Simulation summary

baddeleyite-type titanium dioxide (#14), Pd on the Ti site (Pd_Ti), substituted fraction x = 1/8 by GW (G₀W₀@PBE) => computed widest gap near the Fermi level 2.678 eV, computed gap between filled and empty levels 2.678 eV [measured: undoped TiO2 (phase not stated): band gap 3.2 eV (pure)]
calcium orthostannate (#55), Sc on the Ca site (Sc_Ca), substituted fraction x = 1/8 by DFT-PBEsol => computed widest gap near the Fermi level 2.696 eV, computed gap between filled and empty levels 0.000 eV [measured: undoped Ca2SnO4 (Pbam): band gap 5.05 eV]
Y6RuRh5(010) slab (#65), 14.3 Å thin film by SOGGA (remark: doubtful: it includes the strain energy of another functional's geometry) => surface energy 1.55 J/m²
inverse Heusler Mn2CoGa, Cr on the Mn site (Cr_Mn) (next to 4 Co and 4 Mn), substituted fraction x = 1/16 by DFT-r2SCAN => density of states within about 0.4 eV of the Fermi level 0.377 states/eV per atom, spin polarisation near the Fermi level 18.04 %, net spin moment of the cell 63 μB, largest spin moment on one atom 3.741 μB